Calculated properties

Cs3IrH6 in Fm-3m, (110) surface, 12.7 Å film by HISS+SOC => ionization energy 3.83 eV
VWGeSi3 in Amm2, neutral Ge antisite on the Si site (next to 3 Ge, 2 Si, 2 V and 3 W), 36-atom cell by GGA-PBEsol => density of states within about 0.4 eV of the Fermi level 0.330 states/eV per atom
Sn3Pb5S2Se4Te2 in I4/mmm by r²SCAN => formation energy -0.50 eV/atom
D88 Ti5Si3, substitutional Bi on the Ti site (8-fold site), 1 in 30 by HSE => density of states within about 0.4 eV of the Fermi level 0.458 states/eV per atom
Mg2YNi, (001) surface slab, about 12 Å thick (on the ordered crystal's own axes), with Zn for the outermost Mg by HSE => density of states within about 0.2 eV of the Fermi level 0.417 states/eV per atom
LaRhSi in P213 by r²SCAN => density of states within about 0.4 eV of the Fermi level 0.414 states/eV per atom
NaAuO2 in Cmcm, (100) slab, 5.4 Å film by GGA-PBEsol => computed band gap 0.39 eV
Sc3RuCo2Sn3 in P-62m, substitutional In on the Sn site, 1 in 9 by HSE => density of states within about 0.4 eV of the Fermi level 0.276 states/eV per atom, spin polarisation near the Fermi level -11.58 %, net spin moment of the cell 7.366 μB, largest spin moment on one atom 1.807 μB
Tl2HfSe3 in P21/m by HISS+SOC => computed smallest direct gap 1.281 eV
TiTa5W6 in Immm, (001) surface, 6.8 Å film by vdW-DF2 => work function 4.46 eV
Cu2In2Te3S in C2 by HSE => volume 28.0 Å³/atom
MoIr3 in P63/mmc, substitutional Sb on the Mo site, 1 in 6 by BEEF-vdW => density of states within about 0.4 eV of the Fermi level 0.664 states/eV per atom
ZrNiZn3 in P21/m by N12 => density of states within about 0.2 eV of the Fermi level 0.605 states/eV per atom
Au3In3Sn in R-3 by r²SCAN => lattice constant a 8.214 Å, lattice constant c 17.39 Å
Sr4Ni3PdSe8 in C2/m by r²SCAN => energy of mixing from SrPdSe2 and SrNiSe2 in the Cmcm structure 2.740 meV/atom
NbPdSi in Pnma, (110) slab, 4.9 Å film by HSE => work function 4.51 eV